Computed values

zinc-blende gallium monoarsenide [F-43m], H_i–V_Ga pair, charge 0, spin 1, about Cs symmetry, nucleus: As with 3 Ga at 2.44 to 2.46 Å, with the most spin, mean of 2 alike by DD-PBE0 on HSE06 geometries (remark: the ground state is unsure) => ⁷⁵As nuclear quadrupole coupling constant 45.0 MHz, spin density integrated over the atom's Voronoi cell 0.359 electrons